Compound & Symmetry & System & Method & E_vac − E_CBM [eV] \\
\hline
CaMg2Bi2(11-20) surface & P-3m1 & 7.2 Å film & DFT-LDA & 4.1 \\
TiCrCl6 & C2 & freestanding sheet, 2 layers & rev-vdW-DF2 & 5.3 \\